First-principles data

compound, space group, system, theory, remark, result
rutile SnO2, P42/mnm, "Sc on Sn's site, charge -1", r2SCAN, -, 6-atom average of the O net atomic charge (Bader) at 2.1 Å from the defect center -1.30 e; 2-atom average of the Sn net atomic charge (Bader) at 3.2 Å from the defect center 2.57 e; 4-atom average of the O net atomic charge (Bader) at 3.6 Å from the defect center -1.29 e; 3-atom average of the Sn net atomic charge (Bader) at 3.7 Å from the defect center 2.57 e
wurtzite AlN with Li on 4.17% of the cation sites and V on 4.17% of the cation sites, -, "stress-free, one quasi-random Al44Li2V2N48 cell", HSE06, the same calculation in r2SCAN+rVV10 missed its lab check, thickness coupling coefficient kt² 7.7 %
the gas-phase dissociative electron attachment e⁻ + GeHMe2 → GeHMe⁻ + CH3, -, -, CCSD(T)//ωB97X-D3(BJ), not checked against measurements, thermochemical threshold at 0 K 1.35 eV
amorphous InGaZnO4 of low density (5.24 g/cm³), -, "Zn atom (bonded to 4 O; 2.98 Å from the defect) at an O vacancy (charge 0; the missing O was bonded to 1 In, 1 Ga and 1 Zn; nearest metals Ga at 1.4 Å, Zn at 1.8 Å, In at 2.2 Å, Zn at 3.0 Å and In at 3.5 Å)", r2SCAN, such values missed their lab check; a learned potential made the glass, C_Q(⁶⁷Zn) 25.3 MHz; asymmetry parameter η of the electric field gradient tensor 0.70
adlayer of tmeda on Ni/Si-terminated NiSi(111), -, "1.16 nm² cell, tmeda: tetramethylethylenediamine", optB88-vdW//rev-vdW-DF2, not checked against measurements, "average binding energy per adsorbate at 0.9 per nm², with negative meaning bound -1.78 eV; average binding energy per adsorbate at 1.7 per nm², with negative meaning bound -1.53 eV; average binding energy per adsorbate at 2.6 per nm², with negative meaning bound -1.45 eV"
baddeleyite-type hafnium oxide, -, "Ni-on-Hf substitution, charge +1, spin 1/2, about C1 symmetry, nucleus: O with 1 Ni at 1.87 Å and 3 Hf at 2.18 to 2.31 Å, 3.82 Å from the atom with the most spin", PBEsol on HSE06 geometries, "a lower, rearranged state exists; the ground state is unsure", ¹⁷O A_iso 3.84 MHz; electron–nuclear dipolar coupling constant T for ¹⁷O (A∥ = A_iso + 2T) 2.74 MHz; quadrupolar coupling constant χ of oxygen-17 -6.43 MHz; spin density integrated over the atom's Voronoi cell -0.007 electrons
"GaMe3 adsorbed on TiN(111), with a full layer of O in the places of the next N, and H on one O in three", -, "coverage 1.08 per nm², intact", r2SCAN+rVV10, an idealized termination, shortest Ga-O bond length between adsorbate and surface 2.12 Å; largest change in gallium-carbon bond length on adsorption 0.029 Å
Mo(CO)2 on Mo(110) with 8.9 preadsorbed CO per nm², -, slab area 1.12 × 10⁻¹⁴ cm² per cell, rev-vdW-DF2, an adsorbed state may be short-lived, net adsorbate charge (Bader partitioning of the electron density) -1.23 e; work function shift upon adsorption -0.09 eV; highest harmonic vibrational frequency of the adsorbate 1359 1/cm
Sr adatom on a free-standing 1T-SnS2 monolayer containing a single top-layer S vacancy, -, "adsorption from the upper side, relaxed", r2SCAN+rVV10, -, atoms-in-molecules (AIM) charge on Sr 1.53 e; local magnetic moment on the Sr atom from Hirshfeld partitioning 0.00 Bohr magnetons; N↑ − N↓ 0 Bohr magnetons; minimum Sr–S separation 2.82 Å; minimum Sr–Sn separation 3.12 Å
CuAu-ordered Ga0.5Al0.5As, -, "Sn-on-Al substitution, ordered alloy, under the most favorable growth conditions for the defect, Δμ_Sn = -0.14 eV and Δμ_Al = -1.24 eV relative to the elemental phases", r2SCAN with HSE06 band edges + a hydrogenic model with r2SCAN's band mass, not converged with the cell's size; not checked against measurements, energy of formation for net charge 0 with the electron chemical potential at the VBM 1.16 eV
"initially bare CoSi2(111), ending in a Si-Co-Si trilayer, after adsorbing 3.6 F per nm²", -, "reaction HF(g) → F(surface) + 1/2 H2(g), periodic surface cell, 1.10 nm² in area", r2SCAN+rVV10, not checked against measurements, average ΔE of reaction over the coverage range from zero to the present coverage -1.33 eV
H-passivated Si(110) (one H per top Si atom) in which 4.8 H/nm² have been swapped for F, -, "removal of one surface atom as SiF(g), periodic surface cell, 1.25 nm² in area", rev-vdW-DF2//r2SCAN+rVV10, not checked against measurements; an upper bound, "minimum removal energy over the sites sampled, any ligands coming from the surface 5.10 eV"
clean monoclinic ZrO2(-111), -, "ordered monolayer of the phosphonic acid C18H39O3P (R-PO(OH)2 → RPO3H* + H*, R = octadecyl, H* on a surface anion), coverage 4.51 molecules nm⁻², 2 per surface cell", rev-vdW-DF2, "not checked against measurements; a proton has passed between the heads, so the equation gives their average form", grafting energy per molecule from the vapour onto the ungrafted surface (favourable when negative) -3.92 eV; reaction energy per unit area relative to the uncoated surface and gas-phase molecules (negative = favorable) -17.7 eV/nm²
the gas-phase dissociative ionization e⁻ + TiCp2Me2 → TiCpMe2⁺ + Cp + 2 e⁻, -, -, ωB97M-V//ωB97X-D3(BJ), not checked against measurements, thermochemical threshold at 0 K 9.83 eV
"Ar–Te pair (neutral atoms, isolated)", -, "collision: head-on, energy: CM frame, electronic state: lowest found", scalar-relativistic r2SCAN, not checked against measurements, distance of closest approach at 1 eV 2.561 Å; distance of closest approach at 3 eV 2.079 Å; distance of closest approach at 10 eV 1.735 Å; distance of closest approach at 30 eV 1.454 Å; distance of closest approach at 100 eV 1.142 Å; distance of closest approach at 300 eV 0.853 Å
gas-phase dissociative ionization e⁻ + C2F5CH=CH2 → C2F5 + C2H3⁺ + 2 e⁻, -, "parent molecule: 3,3,4,4,4-pentafluoro-1-butene", r2SCAN-D4//ωB97X-D3(BJ), -, thermochemical threshold at 0 K 12.92 eV
clean Ru(0001), -, "reaction Hf(NEtMe)4 → C12H31HfN4* + H* (by C-H scission; Hf(NEtMe)4 = tetrakis(ethylmethylamido)hafnium) at a full inhibitor layer of (dimethylamino)trimethylsilane (bound by SiMe3(NMe2) → SiC5H14N* + ½ H2; 1.9 per nm²), 1.57 nm² supercell, gas pressure 10 Pa", transition-state theory on optB88-vdW//r2SCAN+rVV10, "not checked against measurements; an unconfirmed saddle; assumes that the H is carried off; the inhibitors move aside, over an unknown barrier; with estimated vibrations", "log₁₀ of the net reaction rate per surface site (s⁻¹) at 150 °C, side reactions ignored -3.9; log₁₀ of the net reaction rate per surface site (s⁻¹) at 250 °C, side reactions ignored -4.5; log₁₀ of the net reaction rate per surface site (s⁻¹) at 350 °C, side reactions ignored -4.8"
β-PbF2(111) surface, -, "reaction Pb(hfac)* + F* → Pb vacancy + PbF(hfac)(g) at a top Pb atom (originally bonded to 7 F), periodic surface cell, 1.35 nm² in area", rev-vdW-DF2//r2SCAN+rVV10, not checked against measurements; the vacancy's form may be peculiar to r2SCAN+rVV10, energy to desorb the etch product 2.85 eV
(0001)-oriented 4H-SiC whose topmost Si atoms each carry one OH, -, "reaction O-H* + MoO2Cl2 → O-MoO2Cl* + HCl, 0.98 nm² of surface per supercell", ωB97M-V//r2SCAN+rVV10, not checked against measurements; on the hexagonally stacked one of this polytype's two terraces, "ΔE_rxn (separated reactants → adsorbed products) -0.74 eV; overall reaction energy, separated reactants to separated products -0.39 eV; desorption energy E_des of the gas-phase product 0.35 eV"
"Nb-substituted β-Ga2O3 (C2/m, Nb on Ga sites, Nb/(Nb+Ga) = 8.33 at.%, 3.2×10²¹ cm⁻³)", -, "neutral dopant in a periodic supercell, site coordinated by 6 O, undoped r2SCAN lattice parameters, Cs site symmetry, without SOC", TASK on r2SCAN geometries, "not checked against measurements; dopant states pin the Fermi level, so the carrier count is an estimate", calculated mean energy of the majority-spin Nb d level in the gap (above the valence band edge) 3.97 eV; calculated bottom of the majority-spin Nb d level in the gap (above the valence band edge) 3.84 eV; calculated top of the majority-spin Nb d level in the gap (above the valence band edge) 4.07 eV; filling of the majority-spin Nb d level in the gap 100 %; share on Nb of the majority-spin Nb d level in the gap 82 %
N_O defect in a-In-Ga-Zn-O with a cation ratio of In:Ga:Zn = 2:3:1, -, "in place of an O atom that was bonded to Ga at 1.81 and 1.87 Å and In at 2.25 Å, Fermi level at the bottom of the conduction band, with 1/2 N2 and 1/2 O2 as references", r2SCAN, "a learned potential made the glass; not checked against measurements, and a related check on crystals missed; one site in one model", defect formation energy E^f[X^q] for q = +1 5.54 eV; defect formation energy E^f[X^q] for q = -1 3.52 eV
CH3N(CH)CH3 adsorbed on the Rh (111) facet, -, -, rev-vdW-DF2, -, minimum adsorbate–surface C–Rh distance 2.04 Å; minimum adsorbate–surface N–Rh distance 2.14 Å; longest carbon-nitrogen bond length in the adsorbate 1.48 Å
Os, P63/mmc, "free-standing 4.1 nm thick (0001) film, 19 atomic layers, 300 K, current along [1-100]", PBEsol on rescaled r2SCAN geometries, not checked against measurements; a lower magnetic state may have been missed, ballistic conductance per unit width 63.0 G₀/nm; ballistic conductance per unit area 1.19 ×10¹⁵ S/m²; bulk-normalized ballistic conductance per area 1.05; σ/σ_bulk (same constant τ) 0.979
Si_2O≡Si dangling bond near the interface in Si(001)/SiO2/HfO2, -, "0.6 Å into the Si from interface 1, the upper (001) face of Si against SiO2, total charge 0, reaction: Si-H + H′2 → Si-H′ + HH′", RPBE, "one path at one site in one model; more than one step, with one saddle converged; the same calculation in HSE06 missed its lab check", activation energy of the forward reaction 1.69 eV; ETS − EFS 2.21 eV